Computed values

## As4CdMgSi2 in No. 82, Ni_Si center
the study of a defect (r2SCAN, along one configuration coordinate) results
full width at half height of the defect luminescence band at 300 K: 0.22 eV
total Huang-Rhys (HR) factor of the defect centre: 7.6

## Sb8Se9S3 in P-1, Cr on Sb's site
the study of a defect (r2SCAN+rVV10, along one configuration coordinate) results
full width at half height of the defect luminescence band at 300 K: 0.37 eV
total Huang-Rhys (HR) factor of the defect centre: 17.2